Calculated properties

## rock-salt PbTe (space group Fm-3m), +1% uniaxial strain along [001]
HSE03 results
calculated minimum vertical band gap: 1.099 eV
experiment: unstrained PbTe (rocksalt, Fm-3m): smallest direct gap 0.32 eV (300 K)

## NaYF4 (space group R-3m, #166), uniaxial strain ε = +1.5% along [0001]
DFT-HSE06 results
calculated minimum vertical band gap: 8.809 eV